Relaxed structures from a DFT study of these cases:
- N on O's site with added H near the interface of amorphous Al2O3 on amorphous InGaZnO4
- N on O's site near the interface of amorphous Al2O3 on amorphous InGaZnO4

They can include metastable forms and reference structures, such as a clean host or a free molecule. Learned potentials proposed many of the starting structures, and made any amorphous part.

A periodic cell (Al52Ga20In20O158Zn20), relaxed in r2SCAN:
270
Lattice="11 0 0 0 11 0 0 0 25.6374" pbc="T T T"
O 7.643 9.564 0.207
O 0.367 9.976 0.209
Ga 8.247 3.883 0.442
O 5.571 7.202 0.358
In 2.592 4.003 0.533
Zn 3.748 0.559 0.73
Zn 7.243 0.378 0.868
Ga 5.705 5.382 1.064
O 8.895 5.474 1.131
In 9.473 9.152 1.108
O 6.05 3.333 1.163
In 10.931 6.208 1.243
In 3.529 7.537 1.156
O 1.381 7.774 1.153
O 3.866 5.418 1.349
O 3.383 9.803 1.541
O 3.187 2.264 1.599
O 9.136 2.737 1.591
Zn 0.034 2.946 1.721
O 0.474 1.027 1.755
Zn 1.512 9.713 1.889
O 5.727 0.425 2.152
O 0.966 4.562 2.155
O 8.786 10.774 2.355
Ga 5.781 2.204 2.567
O 9.684 7.629 2.587
O 6.381 5.646 2.824
Zn 8.45 5.935 3.046
Ga 10.389 0.366 3.095
O 4.261 7.704 3.116
Ga 2.821 2.095 3.392
Zn 8.838 2.915 3.515
O 0.416 9.808 3.517
In 4.302 9.918 3.461
O 1.083 6.798 3.75
O 7.158 2.099 3.802
O 4.56 2.786 3.849
O 2.906 0.399 4.011
Zn 4.946 4.787 3.971
Ga 1.336 4.934 3.982
Ga 10.773 8.068 4.045
O 6.166 9.376 4.094
O 1.528 3.034 4.238
O 9.388 4.585 4.22
In 7.395 10.993 4.167
In 6.054 7.353 4.287
Zn 2.889 7.2 4.416
O 10.048 1.503 4.483
O 3.17 5.237 4.638
O 7.954 6.9 4.995
Zn 1.687 10.331 5.07
O 3.062 8.963 5.189
O 8.77 10.073 5.44
Ga 5.557 2.458 5.499
O 6.163 4.23 5.498
Zn 0.071 2.977 5.604
O 6.113 0.752 5.744
O 0.775 4.927 5.872
O 10.697 8.214 5.854
In 8.328 4.975 5.962
O 5.029 6.873 6.093
In 9.729 0.56 6.506
In 2.683 4.21 6.51
O 4.004 2.538 6.607
In 8.621 8.287 6.635
O 0.785 10.797 6.737
Zn 0.259 6.54 6.76
O 9.617 2.69 6.98
In 3.955 8.38 7.024
O 1.382 2.567 7.146
Zn 5.673 5.404 7.178
Zn 2.57 0.992 7.344
O 9.383 6.31 7.332
O 1.798 7.621 7.571
O 3.93 10.513 7.562
In 6.104 10.918 7.645
O 6.78 8.866 7.651
Ga 0.736 9.185 7.706
O 7.34 4.568 7.813
O 8.191 0.513 7.968
O 4.061 4.744 8.183
In 7.951 2.619 8.439
O 5.951 1.94 8.477
Ga 4.358 2.841 8.506
O 10.078 8.868 8.486
In 0.086 2.872 8.757
Zn 8.565 5.642 8.984
O 4.189 8.278 9.115
O 3.15 1.587 9.239
O 1.761 9.773 9.272
Zn 2.272 7.557 9.539
Ga 3.63 10.092 9.476
O 9.378 3.9 9.552
O 6.166 6.235 9.685
O 10.33 1.169 9.805
In 6.59 8.401 9.758
O 1.498 3.82 9.956
O 5.341 10.616 10.025
In 8.579 10.713 9.971
Ga 4.632 5.296 10.09
Ga 10.135 7.957 10.161
O 4.586 3.438 10.407
O 0.601 6.88 10.406
O 8.532 7.047 10.363
Zn 0.7 10.945 10.375
O 7.712 1.716 10.528
Zn 5.771 1.611 10.564
Ga 2.694 2.615 10.828
O 3.213 6.331 10.815
O 10.419 9.51 11.194
In 9.143 2.862 11.379
O 1.848 1.072 11.506
In 1.387 5.246 11.489
Zn 7.214 5.851 11.456
O 3.337 9.296 11.552
Ga 4.326 7.337 12.042
O 5.918 8.376 12.019
Zn 5.016 10.323 12.049
O 5.327 5.729 12.152
O 5.087 1.252 12.345
O 10.875 3.003 12.376
O 2.7 3.765 12.381
O 8.155 4.439 12.377
Zn 4.445 4.18 12.945
Ga 2.246 9.129 13.019
Ga 10.038 9.448 13.009
Ga 0.949 1.225 13.054
O 10.275 0.31 13.28
O 0.565 5.471 13.538
O 0.57 8.369 13.534
O 8.568 8.528 13.51
O 3.33 7.661 13.563
Ga 6.789 8.604 13.703
Ga 6.028 1.675 13.826
Al 0.055 3.832 13.902
O 1.861 10.726 13.898
O 7.857 2.04 13.977
O 5.889 3.567 14.019
Al 7.72 3.932 14.005
O 5.981 10.262 13.978
O 0.923 2.383 14.517
Al 0.64 6.909 14.58
O 9.562 3.704 14.912
In 9.541 1.334 14.961
O 7.513 5.483 14.956
O 5.875 7.718 15.21
O 5.108 1.246 15.438
O 4.207 5.765 15.417
Al 3.732 7.538 15.361
O 3.526 9.451 15.394
Al 5.011 10.467 15.417
O 2.028 6.754 15.637
Al 2.023 10.383 15.622
O 10.304 7.045 15.727
O 9.481 10.299 15.725
Al 5.894 5.614 15.783
O 3.122 3.384 15.894
O 8.062 10.591 16.002
Al 2.633 5.1 16.14
Al 8.657 6.347 16.055
Al 1.532 2.496 16.219
O 2.273 0.902 16.425
Al 4.643 2.674 16.418
O 0.813 4.25 16.408
O 0.734 9.447 16.418
O 8.329 8.043 16.509
Al 10.004 8.731 16.518
O 10.592 1.901 16.713
Al 10.109 3.677 16.725
O 5.784 4.01 16.712
Al 6.62 8.232 16.873
O 5.58 9.767 16.924
O 8.877 4.918 17.172
O 6.686 6.29 17.294
O 7.743 2.418 17.436
O 3.979 7.651 17.372
O 7.952 10.491 17.392
Al 7.281 4.067 17.634
O 2.675 5.223 17.939
O 4.344 1.914 18.012
Al 4.313 9.237 18.015
O 2.875 10.161 17.981
O 1.637 2.523 18.192
Al 1.192 9.522 18.176
Al 2.692 0.985 18.258
Al 7.79 0.991 18.334
Al 2.886 6.854 18.497
O 10.28 9.002 18.475
O 10.323 3.478 18.591
Al 1.239 4.304 18.584
Al 10.893 1.778 18.724
O 1.464 7.86 18.668
O 6.661 8.306 18.671
O 0.135 5.691 18.842
O 0.843 0.156 18.89
Al 7.199 6.633 19.044
O 9.343 0.868 19.127
O 6.389 0.388 19.345
O 7.449 4.612 19.329
Al 9.484 4.977 19.257
O 8.951 6.741 19.25
Al 10.739 7.342 19.269
Al 5.048 1.546 19.57
Al 9.601 10.208 19.666
O 4.63 9.33 19.784
Al 6.445 9.585 19.835
O 3.51 0.768 20.075
O 3.579 6.736 20.132
O 1.875 4.266 20.369
O 6.067 6.332 20.386
O 8.112 9.783 20.4
O 0.51 1.909 20.525
O 6.054 2.672 20.585
Al 0.934 0.194 20.785
Al 6.216 4.596 20.816
O 1.899 9.657 20.755
O 9.799 4.742 20.989
O 0.067 7.447 21.004
Al 3.581 10.135 21.032
Al 2.962 5.438 21.114
Al 4.978 7.51 21.196
O 10.417 10.385 21.185
Al 1.309 3.042 21.528
O 6.244 8.798 21.536
O 4.419 4.524 21.614
Al 1.585 8.154 21.809
Al 0.074 5.8 21.85
Al 6.877 1.933 22.027
O 3.567 8.488 22.059
Al 7.693 9.637 22.106
O 1.849 6.315 22.178
O 7.231 4.87 22.318
O 8.502 2.472 22.392
O 2.72 2.51 22.532
Al 8.961 4.35 22.514
O 4.002 0.036 22.611
O 6.878 0.205 22.613
O 1.136 0.392 22.56
O 0.456 4.04 22.69
Al 4.179 3.399 22.962
O 5.11 6.728 23.003
Al 10.658 10.288 22.978
O 9.775 6.029 23.092
O 9.074 9.19 23.098
O 5.721 2.565 23.164
Al 2.586 0.89 23.313
O 0.747 8.832 23.298
Al 6.552 5.883 23.639
Al 4.159 8.081 23.687
Al 5.413 10.95 23.691
Al 9.286 7.539 23.823
Al 8.971 1.947 24.056
O 7.555 7.27 24.141
O 10.143 0.642 24.22
O 5.419 9.256 24.215
O 9.404 3.721 24.337
Al 0.194 4.034 24.417
O 4.11 3.608 24.693
O 2.841 8.033 24.772
O 2.295 0.588 24.971
Al 5.784 2.743 25.039
O 6.637 4.73 25.008
O 5.222 0.957 25.101
Al 1.062 8.411 25.061
O 7.589 1.996 25.155
O 1.045 5.289 25.233
Al 6.599 8.355 25.21
O 10.273 7.717 25.265
O 0.696 2.649 25.365
Al 0.607 0.804 25.558

A periodic cell (Al52Ga20HIn20NO157Zn20, charge +4, net moment 2 μB), relaxed in r2SCAN:
271
Lattice="11 0 0 0 11 0 0 0 25.6374" pbc="T T T"
O 7.599 9.491 0.235
Ga 8.326 3.764 0.312
O 0.301 9.927 0.256
In 2.613 3.956 0.514
O 5.695 7.178 0.619
Zn 7.017 0.274 0.725
Zn 3.589 0.532 0.69
Ga 5.725 5.306 1.075
O 8.998 5.345 1.08
In 3.596 7.51 1.109
In 9.435 9.101 1.052
O 5.904 3.253 1.182
In 10.977 6.154 1.173
O 1.42 7.73 1.17
O 3.874 5.374 1.391
O 9.125 2.672 1.6
Zn 0.023 2.918 1.644
O 3.351 9.836 1.647
O 3.148 2.201 1.66
O 0.459 0.993 1.755
Zn 1.475 9.658 1.855
O 0.964 4.495 2.195
O 5.832 0.3 2.385
O 8.772 10.659 2.419
O 9.648 7.574 2.548
Ga 5.763 2.138 2.566
O 6.418 5.599 2.866
Zn 8.461 5.855 2.914
Ga 10.348 0.348 3.043
O 4.309 7.719 3.12
Ga 2.846 2.033 3.443
Zn 8.823 2.927 3.471
O 0.376 9.771 3.494
In 4.273 9.909 3.529
O 7.136 2.143 3.824
O 1.016 6.737 3.77
O 4.585 2.737 3.899
Zn 4.95 4.747 3.896
Ga 1.349 4.897 3.98
Ga 10.718 8.033 3.989
In 7.346 10.948 4.093
O 9.367 4.581 4.237
Zn 2.839 7.166 4.243
O 2.957 0.421 4.285
In 6.039 7.354 4.302
O 10.102 1.516 4.45
O 1.666 3.037 4.378
O 6.004 9.422 4.544
O 3.209 5.245 4.613
O 7.95 6.962 4.977
Zn 1.58 10.232 4.999
O 2.925 8.86 5.143
O 8.753 10.069 5.406
Ga 5.742 2.478 5.451
O 6.151 4.296 5.508
Zn 0.115 2.977 5.601
O 10.695 8.212 5.815
O 6.605 0.96 5.941
O 0.848 4.89 5.92
In 8.245 5.048 5.888
O 5.133 6.852 6.191
In 9.758 0.564 6.371
In 2.8 4.061 6.376
O 4.186 2.406 6.631
In 8.656 8.284 6.559
Zn 0.283 6.532 6.667
O 0.802 10.786 6.708
In 3.846 8.265 6.916
Zn 2.784 0.912 6.993
O 9.754 2.63 7.015
O 1.543 2.513 7.159
Zn 5.644 5.328 7.297
O 9.399 6.333 7.306
O 4.168 10.371 7.323
O 1.735 7.631 7.59
In 6.302 10.824 7.601
Ga 0.757 9.229 7.727
O 7.404 4.481 7.761
O 7.055 8.863 7.815
O 8.392 0.459 8.023
O 3.995 4.562 8.152
In 8.044 2.576 8.381
O 10.072 9.045 8.538
Ga 4.359 2.638 8.578
O 6.055 1.859 8.678
In 0.239 3.039 8.691
Zn 8.597 5.567 8.904
O 4.188 8.248 9.025
O 3.282 1.1 9.08
Ga 3.83 10.151 9.22
O 1.887 9.723 9.254
O 9.439 3.878 9.527
O 5.928 6.002 9.541
Zn 2.144 7.651 9.571
In 6.29 8.116 9.593
O 10.87 1.242 9.714
In 9.33 10.904 9.769
O 5.635 10.333 9.934
Zn 1.581 0.506 9.957
O 1.598 3.871 10.046
Ga 4.337 5.198 10.062
Ga 9.897 7.884 10.052
O 8.248 7.047 10.153
O 4.383 3.342 10.402
O 0.389 6.929 10.378
O 8.111 1.518 10.541
Zn 6.149 1.319 10.556
O 3.021 6.378 10.753
O 9.651 9.395 11.145
Ga 2.759 2.948 11.234
Zn 6.96 5.741 11.328
In 9.169 3.02 11.454
In 1.104 5.307 11.551
O 3.432 9.255 11.599
O 2.151 1.271 11.651
O 5.127 5.694 12.041
Ga 4.213 7.342 11.952
O 5.98 8.226 11.958
Zn 5.1 10.251 12.024
O 5.292 1.174 12.229
O 10.89 3.506 12.345
O 8.031 4.535 12.313
O 2.631 4.1 12.663
Ga 10.101 9.477 12.894
Ga 1.124 1.082 13.099
Ga 2.376 9.137 13.106
O 10.361 0.287 13.153
Zn 4.311 4.575 13.439
O 0.574 8.456 13.416
O 0.434 5.696 13.546
O 3.328 7.591 13.556
O 8.57 8.535 13.618
Ga 6.049 1.809 13.744
Ga 6.64 8.437 13.705
O 7.907 2.092 13.758
O 6.029 10.142 13.94
O 5.921 3.653 14.041
Al 7.742 4.036 13.995
O 1.944 10.691 13.973
Al 0.129 4.024 14.075
H 8.954 7.987 14.326
O 0.799 2.314 14.382
Al 0.631 7.056 14.593
In 9.65 1.504 14.737
O 9.463 3.748 14.856
O 7.519 5.597 14.958
O 5.832 7.63 15.231
O 5.177 1.278 15.345
O 4.181 5.713 15.295
O 3.592 9.438 15.301
Al 3.742 7.533 15.359
Al 5.077 10.489 15.369
O 2.018 6.836 15.633
O 10.204 7.25 15.63
O 3.115 3.397 15.782
Al 5.882 5.664 15.802
Al 2.125 10.382 15.758
O 0.747 4.28 15.913
O 9.192 10.517 15.867
Al 2.512 5.086 16.04
Al 1.477 2.526 16.121
Al 8.606 6.444 16.146
O 2.3 0.99 16.348
Al 4.627 2.7 16.395
O 0.646 9.549 16.374
N 8.116 10.927 16.393
O 8.275 8.208 16.469
O 10.623 1.926 16.586
Al 9.981 8.833 16.608
Al 9.868 3.586 16.734
O 5.793 4.06 16.731
O 5.609 9.745 16.87
Al 6.59 8.235 16.968
O 8.077 2.696 17.209
O 8.937 5.065 17.185
O 6.742 6.365 17.32
O 3.993 7.627 17.317
Al 7.296 4.234 17.645
O 2.846 10.151 17.73
O 2.533 5.221 17.814
Al 7.899 1.149 17.969
O 4.346 1.934 17.952
Al 4.288 9.246 17.954
O 1.602 2.617 18.067
Al 1.161 9.58 18.148
Al 2.697 1.075 18.205
Al 2.799 6.841 18.403
O 10.34 3.502 18.531
O 10.213 9.072 18.458
O 1.417 7.917 18.589
O 6.497 0.481 18.698
Al 10.942 1.793 18.673
Al 1.238 4.307 18.715
O 6.771 8.459 18.745
O 0.931 0.209 18.812
O 9.381 0.79 18.806
O 0.154 5.714 18.874
Al 7.244 6.746 19.169
O 7.524 4.705 19.329
Al 9.492 5.015 19.275
O 8.996 6.818 19.293
Al 10.764 7.374 19.322
Al 5.139 1.482 19.53
O 4.599 9.295 19.703
Al 9.52 10.267 19.692
O 3.378 0.859 19.923
Al 6.412 9.912 19.882
O 3.506 6.709 20.004
O 0.511 1.916 20.446
O 1.932 4.243 20.385
O 5.99 6.343 20.35
O 6.049 2.769 20.462
O 8.044 10.138 20.541
Al 1.034 0.198 20.738
Al 6.178 4.586 20.834
Al 4.906 7.712 20.838
O 2.091 9.733 20.81
O 5.604 0.316 20.922
O 9.819 4.709 20.984
O 0.149 7.455 21.027
Al 3.791 10.417 21.018
Al 3 5.46 21.139
O 10.522 10.322 21.072
Al 1.339 2.989 21.521
O 6.275 8.738 21.486
O 4.425 4.532 21.655
Al 1.704 8.176 21.811
Al 6.647 1.633 21.861
Al 0.108 5.771 21.891
O 3.65 8.309 22.03
O 1.877 6.297 22.205
Al 7.641 9.598 22.197
O 8.309 2.332 22.266
O 7.226 4.849 22.314
Al 8.902 4.19 22.43
O 1.047 0.47 22.531
O 2.73 2.449 22.526
O 0.498 3.995 22.665
O 3.9 10.934 22.798
Al 10.656 10.24 22.896
O 7.03 0.092 23.034
Al 4.183 3.348 22.953
O 9.125 9.076 23.015
O 5.645 2.374 23.149
O 9.818 5.936 23.13
Al 2.504 0.854 23.34
O 0.822 8.87 23.293
O 5.062 6.473 23.486
Al 6.604 5.779 23.707
Al 4.177 7.935 23.665
Al 9.31 7.46 23.801
Al 5.389 10.85 23.786
Al 8.755 1.726 23.895
O 10.053 0.539 24.192
O 9.36 3.542 24.215
O 7.603 7.185 24.201
O 5.393 9.139 24.268
Al 0.143 3.95 24.361
O 4.106 3.492 24.71
O 2.863 8.044 24.797
O 2.179 0.526 24.992
Al 5.759 2.653 25.042
Al 1.082 8.404 25.039
O 6.718 4.624 25.089
O 7.546 1.965 25.194
O 1.041 5.168 25.234
O 10.311 7.672 25.25
Al 6.587 8.239 25.22
O 5.243 0.825 25.273
O 0.639 2.59 25.36
Al 0.481 0.758 25.524

A periodic cell (Al52Ga20HIn20NO157Zn20, charge +4, net moment 2 μB), relaxed in r2SCAN:
271
Lattice="11 0 0 0 11 0 0 0 25.6374" pbc="T T T"
O 7.602 9.494 0.241
Ga 8.328 3.768 0.312
O 0.306 9.931 0.259
In 2.615 3.957 0.513
O 5.691 7.176 0.605
Zn 7.021 0.278 0.734
Zn 3.595 0.534 0.696
Ga 5.726 5.307 1.074
O 8.995 5.351 1.08
In 3.598 7.512 1.11
In 9.439 9.106 1.056
O 5.91 3.259 1.185
In 10.977 6.158 1.178
O 1.424 7.732 1.173
O 3.875 5.375 1.393
O 9.126 2.679 1.605
Zn 0.023 2.923 1.647
O 3.151 2.204 1.664
O 3.349 9.84 1.654
O 0.459 0.997 1.759
Zn 1.473 9.658 1.862
O 0.961 4.499 2.2
O 5.829 0.305 2.389
O 8.768 10.665 2.422
Ga 5.761 2.144 2.569
O 9.642 7.578 2.552
O 6.413 5.606 2.868
Zn 8.456 5.858 2.914
Ga 10.344 0.354 3.046
O 4.305 7.722 3.122
Ga 2.843 2.036 3.446
Zn 8.82 2.93 3.475
O 0.368 9.773 3.498
In 4.265 9.912 3.537
O 7.132 2.147 3.829
O 1.003 6.74 3.776
O 4.581 2.74 3.901
Zn 4.943 4.752 3.897
Ga 1.338 4.899 3.985
Ga 10.706 8.037 3.999
In 7.34 10.953 4.098
O 9.358 4.587 4.24
Zn 2.829 7.168 4.238
O 2.948 0.425 4.293
In 6.031 7.357 4.31
O 1.66 3.038 4.381
O 10.095 1.516 4.457
O 5.997 9.427 4.55
O 3.2 5.249 4.614
O 7.94 6.966 4.986
Zn 1.57 10.234 5.006
O 2.913 8.86 5.144
O 8.74 10.067 5.415
Ga 5.737 2.483 5.455
O 6.141 4.303 5.511
Zn 0.111 2.971 5.608
O 10.681 8.215 5.827
O 0.837 4.889 5.922
In 8.235 5.049 5.892
O 6.607 0.968 5.95
O 5.125 6.855 6.198
In 9.743 0.562 6.38
In 2.792 4.063 6.376
O 4.178 2.406 6.631
In 8.64 8.283 6.57
Zn 0.271 6.53 6.673
O 0.784 10.783 6.713
In 3.828 8.261 6.918
Zn 2.775 0.914 6.985
O 9.747 2.625 7.022
O 1.532 2.513 7.16
Zn 5.638 5.333 7.309
O 9.388 6.333 7.313
O 4.16 10.372 7.313
O 1.717 7.631 7.597
In 6.293 10.828 7.607
Ga 0.735 9.227 7.734
O 7.398 4.474 7.764
O 7.044 8.868 7.831
O 8.385 0.452 8.041
O 3.98 4.561 8.149
In 8.037 2.57 8.387
Ga 4.346 2.637 8.579
O 10.061 9.045 8.574
O 6.044 1.861 8.681
In 0.232 3.027 8.7
Zn 8.59 5.559 8.91
O 4.17 8.253 9.025
O 3.262 1.101 9.073
Ga 3.812 10.158 9.205
O 1.872 9.727 9.25
O 9.43 3.869 9.531
O 5.908 5.998 9.531
Zn 2.125 7.66 9.579
In 6.269 8.114 9.601
O 10.851 1.235 9.736
In 9.317 10.887 9.797
O 5.599 10.347 9.943
Zn 1.568 0.505 9.967
O 1.585 3.866 10.055
Ga 4.317 5.195 10.057
Ga 9.876 7.877 10.083
O 8.231 7.032 10.162
O 4.364 3.342 10.4
O 0.378 6.935 10.402
Zn 6.139 1.32 10.561
O 8.099 1.505 10.555
O 3.001 6.373 10.748
Ga 2.748 2.947 11.247
O 9.599 9.37 11.195
Zn 6.94 5.722 11.322
In 9.166 3.006 11.458
In 1.089 5.305 11.561
O 3.377 9.247 11.601
O 2.142 1.266 11.66
Ga 4.184 7.337 11.941
O 5.944 8.219 11.91
O 5.109 5.69 12.036
Zn 5.001 10.297 12.013
O 5.255 1.215 12.224
O 10.886 3.506 12.346
O 8.015 4.516 12.304
O 2.621 4.104 12.672
Ga 10.043 9.458 12.953
Ga 1.113 1.064 13.109
Ga 2.333 9.113 13.117
O 10.351 0.275 13.177
Zn 4.306 4.578 13.446
O 0.534 8.449 13.468
O 0.424 5.694 13.566
O 3.326 7.592 13.559
Ga 6.56 8.456 13.648
Ga 6.035 1.813 13.743
O 8.475 8.659 13.739
O 7.897 2.087 13.765
O 5.924 10.153 13.893
O 5.915 3.656 14.05
Al 7.738 4.03 13.992
O 1.941 10.68 13.983
Al 0.136 4.015 14.074
O 0.81 2.311 14.384
Al 0.617 7.04 14.637
H 8.554 8.564 14.72
In 9.643 1.507 14.751
O 9.471 3.739 14.851
O 7.527 5.59 14.947
O 5.826 7.641 15.206
O 4.196 5.711 15.3
O 3.579 9.429 15.328
O 5.177 1.285 15.353
Al 3.75 7.53 15.363
Al 5.046 10.499 15.365
O 2.037 6.825 15.636
O 3.122 3.398 15.79
Al 5.9 5.67 15.799
O 10.28 7.197 15.778
Al 2.124 10.38 15.767
O 0.748 4.272 15.927
O 9.251 10.523 15.914
Al 2.525 5.085 16.049
Al 1.488 2.519 16.125
Al 8.637 6.435 16.109
O 2.316 0.985 16.356
Al 4.639 2.709 16.404
O 8.293 8.238 16.359
O 0.675 9.544 16.411
N 8.153 10.914 16.408
O 10.64 1.925 16.591
Al 9.907 3.599 16.727
O 5.808 4.072 16.741
Al 10.037 8.804 16.654
O 5.621 9.753 16.85
Al 6.613 8.253 16.936
O 8.085 2.673 17.198
O 8.936 5.054 17.169
O 6.769 6.404 17.294
O 4.011 7.625 17.325
Al 7.322 4.207 17.638
O 2.549 5.22 17.824
O 2.875 10.161 17.76
Al 7.91 1.139 17.975
O 4.358 1.943 17.962
Al 4.315 9.245 17.952
O 1.615 2.616 18.074
Al 2.714 1.077 18.215
Al 1.202 9.581 18.184
Al 2.821 6.84 18.412
O 10.346 3.501 18.531
O 10.224 9.063 18.483
O 1.434 7.91 18.602
O 6.504 0.475 18.7
Al 10.95 1.794 18.674
Al 1.256 4.304 18.724
O 6.82 8.483 18.714
O 0.942 0.213 18.821
O 9.392 0.787 18.813
O 0.17 5.705 18.888
Al 7.258 6.756 19.14
O 7.535 4.702 19.316
Al 9.502 5.011 19.275
O 9.01 6.814 19.273
Al 10.778 7.367 19.326
Al 5.151 1.48 19.538
O 4.627 9.286 19.703
Al 9.532 10.268 19.703
O 3.393 0.858 19.934
Al 6.431 9.912 19.881
O 3.522 6.71 20.017
O 6.008 6.35 20.327
O 1.948 4.242 20.394
O 0.518 1.921 20.451
O 6.064 2.769 20.464
O 8.056 10.146 20.551
Al 1.044 0.205 20.744
Al 6.194 4.591 20.822
Al 4.925 7.708 20.849
O 2.094 9.732 20.797
O 5.62 0.314 20.928
O 9.823 4.713 20.987
O 0.152 7.456 21.033
Al 3.803 10.404 21.023
Al 3.013 5.46 21.147
O 10.533 10.328 21.082
Al 1.347 2.991 21.527
O 6.297 8.732 21.486
O 4.441 4.532 21.653
Al 1.709 8.18 21.81
Al 6.659 1.635 21.862
Al 0.115 5.773 21.896
O 3.661 8.336 22.026
O 1.889 6.304 22.207
Al 7.652 9.602 22.203
O 8.317 2.336 22.27
O 7.233 4.856 22.309
Al 8.908 4.193 22.433
O 1.061 0.471 22.535
O 2.739 2.454 22.532
O 0.507 4.001 22.669
O 3.909 10.939 22.801
Al 10.666 10.244 22.903
O 7.045 0.096 23.043
Al 4.195 3.349 22.951
O 9.135 9.08 23.023
O 9.826 5.939 23.136
O 5.653 2.37 23.152
Al 2.515 0.859 23.345
O 0.832 8.873 23.296
O 5.073 6.494 23.448
Al 6.607 5.786 23.7
Al 4.183 7.95 23.662
Al 9.316 7.462 23.805
Al 5.399 10.861 23.789
Al 8.76 1.728 23.898
O 10.062 0.544 24.195
O 9.365 3.546 24.218
O 7.608 7.189 24.202
O 5.401 9.148 24.269
Al 0.146 3.957 24.365
O 4.113 3.498 24.709
O 2.87 8.046 24.798
O 2.186 0.532 24.997
Al 5.765 2.658 25.044
Al 1.088 8.407 25.042
O 6.716 4.628 25.082
O 7.551 1.97 25.198
O 1.044 5.174 25.239
Al 6.592 8.244 25.22
O 5.249 0.831 25.279
O 10.316 7.675 25.255
O 0.646 2.597 25.365
Al 0.487 0.763 25.528
